compound  case  functional  remark  result
SiCl4 adsorbed on Ni/Si-terminated NiSi(111) precovered with 7.8 Ni per nm²  1.16 nm² cell  RPBE//rev-vdW-DF2  the same calculation in rev-vdW-DF2 missed its lab check on clean surfaces  adsorption energy (negative if bound) 0.14 eV
CH2C(OH)CHCO/Rh(100) adsorption system  -  r2SCAN+rVV10//rev-vdW-DF2  the same calculation in rev-vdW-DF2 missed its lab check  adsorption energy (negative if bound) -4.05 eV; formation energy (against CH4(g), H2O(g) and H2(g)) 3.77 eV
atomic N on the bare (001) surface of monoclinic ZrO2  surface concentration 0.93E14 cm-2  HSE06-D3//r2SCAN+rVV10  not checked against measurements; distant slab atoms move, so it may depend on the cell's size; the surface is metastable, as it has a lower form; a bond of the surface opens  adsorption energy (negative if bound) -2.37 eV; adsorption energy (against half a free N2 molecule) 2.53 eV
Ru(C2H5)Cp(CO)2 adsorbed on Ru(10-15) precovered with 1.8 (Cp) per nm²  cell cross-section 1.69 nm^2  RPBE//rev-vdW-DF2  the same calculation in rev-vdW-DF2 missed its lab check on clean surfaces  adsorption energy (negative if bound) -0.55 eV
CO/anatase-TiO2(001), clean surface  non-dissociative adsorption, θ = 0.78 nm⁻²  HSE06-D3//r2SCAN+rVV10  the real surface's reconstruction is left out; the surface is metastable, as it has a lower form; a bond of the surface opens  adsorption energy (negative if bound) -1.63 eV
CO adsorbed on Al/Ni-terminated NiAl(110) precovered with 4.3 Al(CH3) per nm²  0.94 nm² cell  rev-vdW-DF2  this method missed its lab check on clean surfaces  adsorption energy (negative if bound) -1.34 eV; change in adsorption energy from the clean surface (positive if weaker) -0.06 eV
SiH3Cl adsorbed on Si-terminated tetragonal WSi2(112) precovered with 12.9 O per nm²  1.24 nm² cell  r2SCAN+rVV10//rev-vdW-DF2  the same calculation in rev-vdW-DF2 missed its lab check on clean surfaces; the surface itself rearranges; it may split as it lands; may include a further rebuilding of the surface  adsorption energy (negative if bound) -0.49 eV
SiH(CH3)3 adsorbed on Cl-precovered Ir(111) with 7.8 Cl atoms per nm²  cell cross-section 1.03 nm^2  optB88-vdW//rev-vdW-DF2  the same calculation in rev-vdW-DF2 missed its lab check on clean surfaces; the search may have missed a lower arrangement of the layer  adsorption energy (negative if bound) -0.43 eV